Calculated properties

At the r²SCAN+U level, BaCu3O6Sr2 (P4/mmm, tetragonal) shows an avg. Bader charge (Ba) of 1.53 e, an avg. Bader charge (Sr) of 1.60 e, an avg. Bader charge (Cu) of 0.90 e and an avg. Bader charge (O) of -1.24 e.

At the r²SCAN level, As4Rh (P2_1/c, monoclinic) shows an avg. Bader charge (Rh) of -0.09 e and an avg. Bader charge (As) of 0.02 e.

At the r²SCAN level, CuLiN2Sr2 (P4_2/mnm, tetragonal) shows an avg. Bader charge (Li) of 0.85 e, an avg. Bader charge (Sr) of 1.40 e, an avg. Bader charge (Cu) of 0.04 e and an avg. Bader charge (N) of -1.85 e.

According to r²SCAN, Co7Fe (Immm, orthorhombic) has an avg. Bader charge (Fe) of 0.27 e and an avg. Bader charge (Co) of -0.04 e.

At the r²SCAN level, In6Rh5 (Immm, orthorhombic) shows an avg. Bader charge (Rh) of -0.74 e and an avg. Bader charge (In) of 0.62 e.

According to r²SCAN, rock-salt NV has an avg. Bader charge (V) of 1.70 e and an avg. Bader charge (N) of -1.70 e.

At the r²SCAN level, Al4Fe5 (I4/mmm, tetragonal) shows an avg. Bader charge (Fe) of -0.73 e and an avg. Bader charge (Al) of 0.91 e.

According to r²SCAN+U, MgNiO9P2Ti (Pnma, orthorhombic) has an avg. Bader charge (Mg) of 1.80 e, an avg. Bader charge (Ni) of 1.41 e, an avg. Bader charge (Ti) of 2.42 e, an avg. Bader charge (P) of 3.89 e and an avg. Bader charge (O) of -1.49 e.

According to r²SCAN, Li3CrV2Se6 (C2/m) has an avg. Bader charge (Li) of 0.90 e, an avg. Bader charge (Cr) of 1.27 e, an avg. Bader charge (V) of 1.40 e and an avg. Bader charge (Se) of -1.13 e.

At the r²SCAN+rVV10 level, Ba2Bi3Ca2 (C2/m, monoclinic) shows an avg. Bader charge (Ba) of 1.29 e, an avg. Bader charge (Ca) of 1.36 e and an avg. Bader charge (Bi) of -1.77 e.

According to r²SCAN, Ni4SiZn3 (P4/mmm, tetragonal) has an avg. Bader charge (Ni) of -0.33 e, an avg. Bader charge (Zn) of 0.24 e and an avg. Bader charge (Si) of 0.61 e.

At the r²SCAN+rVV10 level, DyAg(C2O4)(SO4)·H2O (C2/m) shows an avg. Bader charge (Ag) of 0.71 e, an avg. Bader charge (Dy) of 2.34 e, an avg. Bader charge (H) of 0.65 e, an avg. Bader charge (C) of 1.76 e, an avg. Bader charge (S) of 4.11 e and an avg. Bader charge (O) of -1.33 e.